Computed values

formula	symmetry	system	method	result
cubic CaPt₁₂Zn₃	Im3̄m	(111) slab	RPBE	H adsorption energy (RPBE) -0.56 eV; OH adsorption energy (RPBE) -0.07 eV; RPBE adsorption energy of H relative to that of OH -0.49 eV
BaY2Sn2Se	Pmmn	(001) surface	r2SCAN+rVV10	surface energy 0.44 J m-2